Simulation summary

When AlF6Zn in R-3 is calculated with r²SCAN, the density of states at the Fermi level is 0.96 per eV per atom.

We ran r²SCAN on AtO12Y6 in R-3 and found that its main component V_zz of the EFG tensor at Y is -10.9 ×10²¹ V/m², its asymmetry parameter of the electric field gradient at Y is 0.31, its main component V_zz of the EFG tensor at At is -3.33 ×10²¹ V/m² and its asymmetry parameter of the electric field gradient at At is 0.00.

We ran r²SCAN+rVV10 on GdKTe6Th in Amm2 and found that its cell volume per atom is 36 Å^3/atom.

When KTl3Zn2F8 in P-3m1 is calculated with r²SCAN, the electron effective mass in the ab plane is 0.69 m0 and the electron effective mass along c is 0.52 m0.

When K3Sb2ScSe6 in C2/m is calculated with HSE06, the calculated min. direct gap is 1.87 eV, the calculated E_g^SOC is 1.74 eV and the calculated minimum vertical band gap in the presence of SOC is 1.81 eV.

When lanthanum sesquioxide in R-3c is calculated with r²SCAN, the average La Bader charge is 2.10 e and the average O Bader charge is -1.40 e.

We ran r²SCAN on MgNi2Ti in P4/mmm and found that its ħω_p (intraband, unscreened) is 5.32 eV, its lowest-energy plasmon is 14.02 eV, its solar absorptance α_s (opaque) is 44 %, its daylight transmittance of a 10 nm film is 29 %, its spectral width of the hyperbolic regime is 0.00 eV and its mean imaginary part of the interband dielectric function from 800 to 2500 nm is 22.

When Mg2Pd8As in P4/mmm is calculated with r²SCAN, the ħω_p is 4.54 eV, the rms electron group velocity at E_F is 5.22 ×10⁵ m/s, the product of resistivity and mean free path is 13.9 ×10⁻¹⁶ Ω m², the plasma frequency along the direction where it is lowest is 4.44 eV, the plasma frequency along the direction where it is highest is 4.59 eV and the resistivity–mean free path product along the best axis is 13.7 ×10⁻¹⁶ Ω m².

When ZnInAsTe in R3m is calculated with HSE06, the calculated min. direct gap is 1.02 eV, the calculated E_g^SOC is 0.81 eV and the calculated minimum vertical band gap in the presence of SOC is 0.81 eV.

When Cl4FPu in I4/m is calculated with HSE06, the calculated electronic band gap is 2.1 eV.

When AgCu2In3Mg3 in P-62m is calculated with r²SCAN, the density of states at the Fermi level is 0.30 per eV per atom.

We ran HSE06 on TlIrIO6 in P312 and found that its calculated electronic band gap is 1.5 eV.